Simulation summary

rhombohedral Y2Rh3Ge (space group R-3m, rhombohedral), structure optimized with r2SCAN / PBEsol / (ρ₀λ)_a, constant mean free path 20.3 ×10⁻¹⁶ Ω m² / resistivity–mean free path product for transport along c, constant-λ approximation 7.92 ×10⁻¹⁶ Ω m² / product of bulk resistivity and electron mean free path ρ0λ (constant λ, conductivity averaged over directions) 13.3 ×10⁻¹⁶ Ω m²
tetragonal germanium dioxide, substitutional Ti on the Ge site, M_tot = 0 μ_B at q = 0, M_tot = 1 μ_B at q = -1 / DD-r2SCAN / (0/-) CTL above the VBM 4.00 eV / (0/-) CTL below the CBM 1.00 eV
4H-silicon carbide, substitutional Mo on the C site, 4H phase, off-center Mo_C(h) in the +2 charge state, akin to a vacancy-interstitial complex / r2SCAN + T-matrix (remark: not checked against measurements; the defect's scattering is probably a little low; a weak resonance can come from the cell's size) / resonance frequency for phonon scattering 3.3 THz
SiH(NMe2)3 adsorbed on bare Co(0001), adsorbed as the whole molecule, 1.19 per square nanometre / r2SCAN+rVV10 (remark: at best metastable, as a reacted form is lower in r2SCAN+rVV10) / length of the shortest adsorbate-to-surface H-Co bond 1.68 Å / largest Δd(Si-H) on adsorption 0.113 Å / largest Δd(Si-N) on adsorption -0.020 Å / largest Δd(C-H) on adsorption 0.014 Å
loss of one F atom from adsorbed SiF4 to the surface, forming SiF3* and F*, on Si-terminated TaSi2(10-12) / harmonic transition-state theory on r2SCAN+rVV10//rev-vdW-DF2 (remark: the same calculation in rev-vdW-DF2 missed its lab check on barriers) / log10 of the forward rate constant in s⁻¹ at 200 °C 4.7 / log10 of the forward rate constant in s⁻¹ at 300 °C 5.9 / log10 of the forward rate constant in s⁻¹ at 400 °C 6.7 / log10(k_rev/s⁻¹) at 300 °C, per site at unit coverages 4.5 / log10 of the reaction probability per incident gas molecule at 300 °C -6.9
a single Cu adatom at a B step (with a triangular microfacet) of Ir(111) / transition-state theory on r2SCAN+rVV10 (remark: this method missed its lab check on barriers; the program warned about an electronic state; only a scale, as the barrier is under 3 kT) / on-terrace surface-diffusion hopping rate per path at 400 °C 1.2e+11 s⁻¹
amorphous-phase InGaZnO4, Zn atom (bonded to 4 O at 1.91 to 2.11 Å), quenched structure 5, no defects / LAK on r2SCAN geometries (remark: such values missed their lab check; a learned potential made the glass) / ⁶⁷Zn quadrupolar coupling constant C_Q 24.5 MHz
amorphous Al2O3 with 7.2 OH per 100 Å² of surface, reaction [C2H5O]* + Mo(NtBu)2(NMe2)2 → NMe2* + [C2H5O]Mo(NtBu)2(NMe2) (Mo(NtBu)2(NMe2)2 = bis(tert-butylimido)bis(dimethylamido)molybdenum) at a full inhibitor layer of ethanol (bound by EtOH + OH* → C2H5O* + H2O; 5.4 per nm²), 1.11 nm² slab cell, gas phase at 10 Pa / transition-state theory on optB88-vdW//r2SCAN+rVV10 (remark: not checked against measurements; crowded by its periodic images; from a constrained structure, not a true saddle; one patch of a glass that a learned potential made; the constraint may raise the top; the products lie above the transition state; the slab has a lower form; with estimated vibrations) / Arrhenius activation energy of the reaction from the adsorbed state at 250 °C 1.90 eV / log k (base 10, k in s⁻¹) for the surface reaction from the adsorbed state at 250 °C -8.1
silicon-I, Sc on a lattice site, off-centre Sc configuration, q = +1, n_def = 1 × 10^20 cm^-3, phonon–electron scattering omitted / HSE06 (partly with r2SCAN force constants) + T-matrix and Boltzmann transport (remark: the same calculation in r2SCAN missed its lab check on dopants that give free carriers; rough, as its electronic state depends on the k-points; rough, as it relaxed to another structure than r2SCAN's; that move may be an artifact of one k-point; rough, as its distortion may be an artifact of one k-point) / average phonon-defect scattering rate at 1 THz 0.94 ns⁻¹ / average phonon-defect scattering rate at 1.5 THz 7.9 ns⁻¹ / average phonon-defect scattering rate at 2 THz 230 ns⁻¹ / average phonon-defect scattering rate at 3 THz 180 ns⁻¹ / average phonon-defect scattering rate at 4 THz 230 ns⁻¹ / average phonon-defect scattering rate at 6 THz 170 ns⁻¹
tetragonal zirconium silicate (space group I4_1/amd, tetragonal), substitutional Zn on the Zr site / DD-RSH-CAM / shortest Zn–O separation, defect charge 0 2.01 Å / off-centre displacement of the Zn atom at charge 0 0.36 Å / shortest Zn–O separation, defect charge -2 2.16 Å / off-centre displacement of the Zn atom at charge -2 0.00 Å
tetragonal pentamolybdenum trisilicide (space group I4/mcm, tetragonal), (110)-oriented surface, outer planes as cut: Mo2Si2/Mo2/Si/Mo2 at depths of 0.0/1.4/2.3/2.4 Å, axes: 9.7 × 9.7 × 4.9 Å / RPBE//rev-vdW-DF2 (remark: not checked against measurements) / surface energy (at mid-range chemical potentials) 2.3 J/m^2
the reaction Al(acac)(CH3)2* → Al(acac)(CH3)* + CH3* on Mo(111), acac: acetylacetonate / RPBE//rev-vdW-DF2 (remark: this method puts whole depositions too far uphill) / energy of reaction with all species adsorbed separately -0.51 eV
(101) surface of α-cristobalite SiO2 with 4.9 Q³ silanols/nm², band of the antisymmetric C-H stretch of CH2 bonded to two C (mixed with the antisymmetric C-H stretch of CH2 bonded to C and Si; one mode per cell) at the reacting site after the step O-H* + Si(nPr)Cl3 → O-Si(nPr)Cl2* + HCl, in-plane cell area of 1.6 nm² / r2SCAN+rVV10 (remark: the product may have lower forms) / mean length of the bonds involved in the stretch 1.096 Å / bond-projected interatomic force constant in Cartesian coordinates 29.1 eV/Å² / proportion of the band due to the named motion 46 %
wurtzite Al0.83Sc0.17N containing 8.33 at.% lanthanum relative to total cations, fully relaxed Al36Sc8La4N48 supercell, one special quasi-random structure / HSE06 on r2SCAN+rVV10 geometries (remark: this method missed its lab check) / calculated E_gap (counting any defect levels) 3.7 eV
clean Ru(0001) surface, reaction MoO2Cl2 → MoO2Cl* + Cl* at a full inhibitor layer of 3-hexyne (bound by hexyne → C6H9* + ½ H2; 3.2 per nm²), 1.57 nm² slab cell, gas phase at 10 Pa / transition-state theory on r2SCAN+rVV10 (remark: not checked against measurements; no saddle was found; the product can fall back, so it assumes a further step that takes 1 s; the products lie above the transition state; with estimated vibrations) / common logarithm of the net per-site reaction rate in s⁻¹ at 250 °C, competition from other reactions ignored -13.8 / common logarithm of the net per-site reaction rate in s⁻¹ at 400 °C, competition from other reactions ignored -13.7 / common logarithm of the net per-site reaction rate in s⁻¹ at 550 °C, competition from other reactions ignored -13.7
aqueous oxidation of the Si-Si bond of SiH(SiH3)2-SiH3 (a cluster model of silicon) by H2O2 with H3O⁺, one-step oxidation mechanism, with 3 additional explicit waters, etchant as a preformed complex at 1 M / ωB97M-V/C-PCM//B3LYP-D4 (remark: this method missed its lab check) / free energy of activation ΔG_act (25 °C, max. rise from reactants or any prior minimum) 141.2 kJ mol⁻¹ / log10 of the pseudo-first-order Eyring rate constant per bond in s⁻¹ at 25 °C and 1 mol/L preassociated etchant -12.0
amorphous oxide of In and Ga in the atomic ratio 3:1, H atom (neighbours Ga at 1.69 Å (which has 3 O), In at 1.99 Å (5 O); nearest O at 2.73 and 2.76 Å) at an O vacancy holding one H (charge +1; as H on metal; the missing O was bonded to 2 In and 2 Ga; nearest metals Ga at 2.0 Å, In at 2.1 Å, Ga at 2.3 Å, In at 2.7 Å and Ga at 3.3 Å) / LAK on r2SCAN geometries (remark: such values missed their lab check, which had only other elements; a learned potential made the glass) / NQCC C_Q for ²H 0.069 MHz / EFG asymmetry parameter η 0.23
amorphous HfO2 with 6.7 OH per 100 Å² of surface, HfCl4 adsorbed on a full inhibitor layer of benzenethiol (bound by PhSH + OH* → C6H5S* + H2O; 4.2 per nm²), A = 1.19 nm² per cell / r2SCAN+rVV10 (remark: not checked against measurements; includes a rearrangement of the surface; one patch of a glass that a learned potential made) / molecular adsorption energy (negative if bound) -0.58 eV
amorphous Ga-Zn oxide (Ga:Zn = 5:1), O atom (bonded to 3 Ga; 3.04 Å from the defect) at an O vacancy (charge 0; the missing O was bonded to 3 Ga; nearest metals Ga at 1.4 Å, Ga at 1.5 Å, Ga at 2.1 Å, Ga at 3.2 Å and Ga at 3.3 Å) / LAK on r2SCAN geometries (remark: such values missed their lab check; a learned potential made the glass) / C_Q(¹⁷O) 5.42 MHz
Lu-doped rocksalt Al0.67Sc0.33N with 8.33% of the cation sites substituted, fully relaxed Al28Sc16Lu4N48 supercell, one special quasi-random structure / r2SCAN+rVV10 (remark: the same calculation in HSE06 missed its lab check) / calculated E_gap (counting any defect levels) 1.3 eV
the gas-phase dissociative ionization e⁻ + TeCl(NCO) → Te(NCO) + Cl⁺ + 2 e⁻ / ωB97M-V//ωB97X-D3(BJ) (remark: not checked against measurements) / thermochemical threshold at 0 K 15.51 eV
rutile cell of 8 TiO2 formula units with 2 Ti replaced with La and 1 O atom removed, most stable configuration considered, (110) epilayer with +2% biaxial strain, P1 symmetry, undistorted rutile axes ordered so that a ≤ b / PBEsol (remark: the same calculation in PBEsol on the r2SCAN+rVV10 structure missed its lab check; the rutile cell is partly reconstructed; for one orientation of the dopants) / electronic dielectric constant along a 4.94 / high-frequency relative permittivity ε∞ in the b direction 5.06 / optical dielectric constant along the c axis 5.48
gas-phase reaction VO(OiPr)3 → V(OiPr)3 + O / r2SCAN-D4//PBE0-D3(BJ) (remark: not checked against measurements; the functionals disagree widely) / DH_298 (bond dissociation enthalpy) 664.9 kJ mol⁻¹
amorphous oxide of In and Ga in the atomic ratio 1:1, O atom (bonded to 2 In and 2 Ga; to 1 In and 2 Ga without the defect; 3.51 Å from the defect) at an O vacancy holding two H (charge +2; as one H on metal and a hydroxyl; the missing O was bonded to 1 In and 2 Ga; nearest metals Ga at 1.8 Å, Ga at 1.9 Å, In at 2.4 Å, Ga at 3.4 Å and In at 3.8 Å) / LAK on r2SCAN geometries (remark: such values missed their lab check; a learned potential made the glass) / C_Q(¹⁷O) -2.75 MHz